{"formula": "U₄Al₇Si₅", "sg": "I4/mmm, No. 139", "case": "(101)-oriented surface, top layer Al₂Si₂, then 2 Al and, on the other side, top layer 2 Al, then 2 U", "xc": "r²SCAN", "mean surface excess energy per unit area [J/m^2]": 1.56, "mean direction-averaged surface stress (tensile positive) [N/m]": 0.8}